DFT results

We ran PBEsol on NiCo6In in P4/mmm, tetragonal and found that its E_f is 0.12 eV/atom.
We ran r2SCAN+D3(BJ) on Y2CBrCl in Cm, monoclinic (R3m-type ordering) and found that its volume per atom is 22.6 Å³ per atom.
When Hg2Mg2SSe3 in P3m1 is calculated with SCAN0, the calculated band gap is 1.93 eV.
We ran r2SCAN on SrTiSb2 in R-3m, rhombohedral and found that its E_f is -0.81 eV/atom.
We ran rev-vdW-DF2 on Sb4Se3 in R-3m, rhombohedral and found that its C44 is 32.55 GPa and its Poisson's ratio from the Hill-averaged bulk and shear moduli is 0.264.
We ran PBEsol on ordered Cd0.5Zn0.5Se in Pmc21, orthorhombic and found that its volume per atom is 25.0 Å³ per atom.
We ran HSE06 on HfSe2 in Pnma, orthorhombic and found that its volume per atom is 20.4 Å³ per atom.
We ran CAM-B3LYP on Cs2TlCl3 in Immm, orthorhombic and found that its calculated minimum direct band gap is 8.023 eV.
We ran LDA on CoAg in R-3m, rhombohedral and found that its atomic orbital magnetic moment (most magnetic element) is 0.087 Bohr magnetons.
We ran PBEsol on zircon-type GdVO4 (ε_[110] = +1.5%, uniaxial) and found that its largest local magnetic moment (spin contribution) is 6.784 Bohr magnetons, its strain energy Es is 0.452 meV per atom and its uniaxial stress (tension positive) is 0.763 GPa.
We ran PET-OMat-S (machine-learned potential) on HfTa2AlC3 in R3m, rhombohedral and found that its C44 is 46.93 GPa, its Poisson's ratio from the Hill-averaged bulk and shear moduli is 0.305, its longitudinal acoustic velocity (polycrystalline average) is 5.260 km s⁻¹, its transverse acoustic velocity vT in polycrystalline form is 2.788 km s⁻¹ and its Debye characteristic temperature from elastic data is 399.7 K.
We ran PBEsol on Rh4NiCu5 in P3m1 and found that its volume per atom is 12.4 Å³ per atom.
We ran HSE06+D3(BJ) on LuIBr in P21/m, monoclinic and found that its DOS within ~0.2 eV of EF is 0.421 states/eV per atom.
We ran PBEsol on Fe2Co5Ni in I4/mmm and found that its DOS within ~0.2 eV of EF is 1.028 states/eV per atom, its near-EF spin polarization is -55.71 %, its largest local magnetic moment (spin contribution) is 2.538 Bohr magnetons, its magnetocrystalline anisotropy energy E_MCA (positive favors an easy axis) is -0.008 meV per atom, its uniaxial magnetocrystalline anisotropy constant Ku (positive for easy axis) is -0.123 MJ/m³ and its atomic orbital magnetic moment (most magnetic element) is 0.047 Bohr magnetons.
We ran PBEsol on Pt12In2AlGa in I4/mmm and found that its D_calc is 18.12 g/cm^3, its average nearest-neighbor distance ⟨dNN⟩ is 2.738 Å, its lattice parameter a is 5.571 Å, its c lattice constant is 15.75 Å and its mean Pt-site bond distance (CN = 12) is 2.785 Å.
We ran r2SCAN+D3(BJ) on AsNO2F6 in C2/m, monoclinic (at a pressure of 1 GPa) and found that its calculated band gap is 4.26 eV.